Simulation summary

| Compound | Case | Method | Remark | Result |
|---|---|---|---|---|
| gaseous YEt2(OH) | name: diethyl(hydroxo)yttrium | binary-encounter-Bethe (BEB) theory on Hartree-Fock orbitals with an ωB97M-V threshold | not checked against measurements | peak total electron-impact ionization cross section 17.9 Å²; electron energy at the peak of the ionization cross section 74 eV |
| gaseous GeCl2(NMe2)2 | name: dichlorobis(dimethylamino)germane | binary-encounter-Bethe (BEB) theory on Hartree-Fock orbitals with an ωB97M-V threshold | this method missed its lab check | peak total electron-impact ionization cross section 23.7 Å² |
| gaseous MoCpMe(CO) | name: carbonyl(cyclopentadienyl)(methyl)molybdenum | binary-encounter-Bethe (BEB) theory on G0W0 levels//ωB97X-D3(BJ) | not checked against measurements; a ground state's spin is unsure | peak total electron-impact ionization cross section 25.1 Å²; electron energy at the peak of the ionization cross section 72 eV |
| gaseous MnCp(C2H4)(CO)2 | name: dicarbonyl(cyclopentadienyl)(ethylene)manganese | binary-encounter-Bethe (BEB) theory on Hartree-Fock orbitals with an ωB97M-V threshold | not checked against measurements | peak total electron-impact ionization cross section 23.9 Å²; electron energy at the peak of the ionization cross section 85 eV |
| gaseous W(CO)5(CNMe) | name: pentacarbonyl(methyl isocyanide)tungsten | binary-encounter-Bethe (BEB) theory on G0W0 levels//ωB97X-D3(BJ) | not checked against measurements | peak total electron-impact ionization cross section 28.7 Å²; electron energy at the peak of the ionization cross section 82 eV |
| gaseous Rh(OH)3 | name: trihydroxorhodium | binary-encounter-Bethe (BEB) theory on G0W0 levels//ωB97X-D3(BJ) | not checked against measurements | peak total electron-impact ionization cross section 12.3 Å²; electron energy at the peak of the ionization cross section 88 eV |
| gaseous SiOI | name: iodooxosilicon | binary-encounter-Bethe (BEB) theory on Hartree-Fock orbitals with an ωB97M-V threshold | this method missed its lab check | peak total electron-impact ionization cross section 8.93 Å² |
| gaseous Ge(hmds)2 | name: bis(bis(trimethylsilyl)amido)germanium | binary-encounter-Bethe (BEB) theory on Hartree-Fock orbitals with an ωB97M-V threshold | this method missed its lab check | peak total electron-impact ionization cross section 53.2 Å² |
| gaseous Se(vinyl) | name: vinylselenium | binary-encounter-Bethe (BEB) theory on G0W0 levels//ωB97X-D3(BJ) | this method missed its lab check | peak total electron-impact ionization cross section 9.75 Å² |
| gaseous GeMe3 | name: trimethylgermanium | binary-encounter-Bethe (BEB) theory on Hartree-Fock orbitals with an ωB97M-V threshold | this method missed its lab check | peak total electron-impact ionization cross section 12.7 Å² |
| gaseous AlCl3(PH3) | name: trichloro(phosphine)aluminium | binary-encounter-Bethe (BEB) theory on G0W0 levels//ωB97X-D3(BJ) | this method missed its lab check | peak total electron-impact ionization cross section 17.8 Å² |
| gaseous TaCl4(NEtMe) | name: tetrachloro(ethylmethylamido)tantalum | binary-encounter-Bethe (BEB) theory on G0W0 levels//ωB97X-D3(BJ) | not checked against measurements | peak total electron-impact ionization cross section 29.3 Å²; electron energy at the peak of the ionization cross section 70 eV |
| gaseous Cr(CO)4(SMe2) | name: tetracarbonyl(dimethyl sulfide)chromium | binary-encounter-Bethe (BEB) theory on Hartree-Fock orbitals with an ωB97M-V threshold | not checked against measurements; its ionization threshold is unsure | peak total electron-impact ionization cross section 23.3 Å²; electron energy at the peak of the ionization cross section 88 eV |
| gaseous Pd(allyl)F | name: (allyl)fluoropalladium | binary-encounter-Bethe (BEB) theory on G0W0 levels//ωB97X-D3(BJ) | not checked against measurements | peak total electron-impact ionization cross section 15.2 Å²; electron energy at the peak of the ionization cross section 84 eV |
| gaseous IrOI | name: iodooxoiridium | binary-encounter-Bethe (BEB) theory on G0W0 levels//ωB97X-D3(BJ) | not checked against measurements; a ground state's spin is unsure; spin-contaminated | peak total electron-impact ionization cross section 12.7 Å²; electron energy at the peak of the ionization cross section 70 eV |
| gaseous IO | name: iodine monoxide | binary-encounter-Bethe (BEB) theory on Hartree-Fock orbitals with an ωB97M-V threshold | this method missed its lab check | peak total electron-impact ionization cross section 5.92 Å² |